Computed values

formula & space group & system & theory & remark & result \\
\hline
Ge2 In1 Te3 & No. 164 & - & PBEsol & - & density of states within about 0.2 eV of the Fermi level 0.350 states/eV per atom; shear modulus (Hill average) 26.60 GPa; Young's modulus (Hill average) 68.47 GPa; elastic constant C11 88.86 GPa; elastic constant C12 31.64 GPa; elastic constant C13 41.29 GPa \\
Al1 B2 & No. 191 & +0.5% uniaxial strain along [0001] & HSE06 & - & density of states within about 0.2 eV of the Fermi level 0.109 states/eV per atom; energy relative to the unstrained cell 0.284 meV/atom; uniaxial stress, positive in tension 2.002 GPa \\
Hg3 Mg1 Ni1 Rh1 & No. 12 & at 4 GPa & optB88-vdW & - & density of states within about 0.2 eV of the Fermi level 0.432 states/eV per atom \\
Cr2 N1 Ta1 & No. 65 & - & AM05 & - & density of states within about 0.2 eV of the Fermi level 0.721 states/eV per atom; mean Fermi velocity 3.092 10⁵ m/s \\
Al1 Mo2 W1 & No. 123 & - & MS-PBEl & - & density of states within about 0.2 eV of the Fermi level 0.926 states/eV per atom; mean Fermi velocity 3.292 10⁵ m/s \\
Au1 Nb1 Ti2 & No. 123 & - & r²SCAN+SOC & - & density of states within about 0.2 eV of the Fermi level 1.034 states/eV per atom; mean Fermi velocity 3.291 10⁵ m/s \\
Cr2FeAl & Pmmm & +2.4% biaxial strain in the (001) plane & optB88-vdW+SOC & doubtful & density of states within about 0.2 eV of the Fermi level 0.866 states/eV per atom; largest spin moment on one atom 1.462 μB; largest orbital moment on one atom, in size 0.030 μB \\
Cu1 Pd1 Sb2 & No. 164 & on the lattice of PdAuSb2 & vdW-DF2 & - & density of states within about 0.2 eV of the Fermi level 0.443 states/eV per atom; mean Fermi velocity 6.668 10⁵ m/s \\